Computed values

transition-state theory on ωB97M-V//r²SCAN+rVV10 run on amorphous Al2O3 with 7.2×10¹⁴ OH/cm², reaction O-H* + TiCl4 → O-TiCl3* + HCl, supercell area 1.11 nm², p_gas = 10 Pa (remark: r2SCAN+rVV10 missed its lab check on sticking probabilities; one patch of a glass that a learned potential made; other bonds change too; the slab has a lower form; with estimated vibrations) finished: activation energy for reaction out of the adsorbed state from the Arrhenius equation at 250 °C = 0.57 eV, log10 of the surface reaction rate constant relative to the adsorbed state, k in s⁻¹, T = 250 °C = 6.6, log10 of the back-reaction rate constant in s⁻¹ at 250 °C = 9.2, decadic logarithm of the reaction probability per incident molecule at 250 °C = 0.0
transition-state theory on HSE06-D3(BJ)//r²SCAN+rVV10 run on methylated a-SiO2 representing SiOCH, with surface densities of 2.8 nm⁻² for Si-CH3 and 1.4 nm⁻² for OH, reaction Ru(tmm)(CO)3 → Ru(tmm)(CO)2* + CO (Ru(tmm)(CO)3 = tricarbonyl(trimethylenemethane)ruthenium) at a full inhibitor layer of 1,3-dimethylimidazol-2-ylidene (bound by IMe + H* → C5H9N2*; 0.7 per nm²), supercell area 1.45 nm², p_gas = 10 Pa (remark: not checked against measurements; an unconfirmed saddle; one patch of a glass that a learned potential made; the slab may have a lower form; with estimated vibrations) finished: activation energy for reaction out of the adsorbed state from the Arrhenius equation at 250 °C = 1.69 eV, log10 of the surface reaction rate constant relative to the adsorbed state, k in s⁻¹, T = 250 °C = -3.2, log10 of the back-reaction rate constant in s⁻¹ at 250 °C = 8.3, decadic logarithm of the reaction probability per incident molecule at 250 °C = -16.2
transition-state theory on r²SCAN+rVV10 run on amorphous Si3N4 with surface densities of 4.3 NH2 and 4.3 NH per nm², reaction [C6H4N3]* + MoCl5 → Cl* + [C6H4N3]MoCl4 at a full inhibitor layer of benzotriazole (bound by benzotriazole + NH2* → C6H4N3* + NH3; 3.4 per nm²), supercell area 1.16 nm², p_gas = 10 Pa (remark: not checked against measurements; from a constrained structure, not a true saddle; its edge-sharing tetrahedra may be unusually reactive; one patch of a glass that a learned potential made; the slab has a lower form; with estimated vibrations) finished: activation energy for reaction out of the adsorbed state from the Arrhenius equation at 400 °C = 1.20 eV, log10 of the pre-exponential factor for the reaction from the adsorbed state in s⁻¹ at 400 °C = 10.7, log10 of the surface reaction rate constant relative to the adsorbed state, k in s⁻¹, T = 400 °C = 1.7, log10 of the back-reaction rate constant in s⁻¹ at 400 °C = 6.9, decadic logarithm of the reaction probability per incident molecule at 400 °C = -10.5
transition-state theory on HSE06-D3(BJ)//r²SCAN+rVV10 run on amorphous HfO2 with 6.7×10¹⁴ OH/cm², reaction [C2H5O]* + HfI4 → I* + [C2H5O]HfI3 at a full inhibitor layer of ethanol (bound by EtOH + OH* → C2H5O* + H2O; 5.9 per nm²), supercell area 1.19 nm², p_gas = 10 Pa (remark: not checked against measurements; from a constrained structure, not a true saddle; one patch of a glass that a learned potential made; the products lie above the transition state; with estimated vibrations) finished: activation energy for reaction out of the adsorbed state from the Arrhenius equation at 250 °C = 0.17 eV, log10 of the surface reaction rate constant relative to the adsorbed state, k in s⁻¹, T = 250 °C = 10.4, decadic logarithm of the reaction probability per incident molecule at 250 °C = 0.0
transition-state theory on optB88-vdW//r²SCAN+rVV10 run on bare W(110), reaction HfCl4 → HfCl3* + Cl* at a full inhibitor layer of butanethiol (bound by BuSH → C4H9* + S* + ½ H2; 2.7 per nm²), 1.48 nm² cell, gas at 10 Pa (remark: not checked against measurements; from a constrained structure, not a true saddle; the inhibitors move aside, over an unknown barrier; the top may be a constrained point on the way into the layer; with estimated vibrations) finished: activation energy for reaction out of the adsorbed state from the Arrhenius equation at 250 °C = 0.14 eV, log10 of the surface reaction rate constant relative to the adsorbed state, k in s⁻¹, T = 250 °C = 10.4, log10 of the back-reaction rate constant in s⁻¹ at 250 °C = 10.2, log10 of forward reaction events per site per second at 250 °C, disregarding the reverse reaction = 3.7
transition-state theory on optB88-vdW//r²SCAN+rVV10 run on bare Ru(0001), reaction Hf(MeCp)2Me(OMe) → C14H19HfO* + H* (by C-H scission; Hf(MeCp)2Me(OMe) = methoxo(methyl)bis(methylcyclopentadienyl)hafnium) at a full inhibitor layer of 3-hexyne (bound by hexyne → C6H9* + ½ H2; 3.2 per nm²), 1.57 nm² cell, gas at 10 Pa (remark: not checked against measurements; with estimated vibrations) finished: activation energy for reaction out of the adsorbed state from the Arrhenius equation at 250 °C = 2.01 eV, log10 of the surface reaction rate constant relative to the adsorbed state, k in s⁻¹, T = 250 °C = -8.9, decadic logarithm of the reaction probability per incident molecule at 250 °C = -19.7
transition-state theory on optB88-vdW//r²SCAN+rVV10 run on TiN (100), bare, reaction [C6H5N]H* + TiCl4 → [C6H5N]TiCl3* + HCl at a full inhibitor layer of aniline (bound by aniline → C6H6N* + ½ H2; 4.5 per nm²), less one molecule per cell,, supercell area 1.78 nm², p_gas = 10 Pa (remark: not checked against measurements; a lower path may exist; from a constrained structure, not a true saddle; the top may be a constrained point on the way into the layer; with estimated vibrations) finished: activation energy for reaction out of the adsorbed state from the Arrhenius equation at 250 °C = 2.38 eV, log10 of the surface reaction rate constant relative to the adsorbed state, k in s⁻¹, T = 250 °C = -9.4, decadic logarithm of the reaction probability per incident molecule at 250 °C = -3.3
transition-state theory on rev-vdW-DF2//r²SCAN+rVV10 run on clean Cu(111), reaction RuO4 → RuO3* + O* at a full inhibitor layer of pyrrole (bound by pyrrole → C4H4N* + ½ H2; 4.0 per nm²), less one molecule per cell,, supercell area 1.48 nm², p_gas = 10 Pa (remark: not checked against measurements; with estimated vibrations) finished: activation energy for reaction out of the adsorbed state from the Arrhenius equation at 250 °C = 1.10 eV, log10 of the surface reaction rate constant relative to the adsorbed state, k in s⁻¹, T = 250 °C = 2.6, log10 of forward reaction events per site per second at 250 °C, disregarding the reverse reaction = 2.6
transition-state theory on rev-vdW-DF2//r²SCAN+rVV10 run on clean Mo(110), reaction Hf(NMe2)4 → C8H23HfN4* + H* (by C-H scission; Hf(NMe2)4 = tetrakis(dimethylamido)hafnium) at a full inhibitor layer of 3-hexyne (bound by hexyne → C6H9* + ½ H2; 3.3 per nm²), less one molecule per cell,, supercell area 1.54 nm², p_gas = 10 Pa (remark: not checked against measurements; with estimated vibrations) finished: activation energy for reaction out of the adsorbed state from the Arrhenius equation at 250 °C = 0.50 eV, log10 of the surface reaction rate constant relative to the adsorbed state, k in s⁻¹, T = 250 °C = 4.3, log10 of the back-reaction rate constant in s⁻¹ at 250 °C = 4.4, decadic logarithm of the reaction probability per incident molecule at 250 °C = -9.0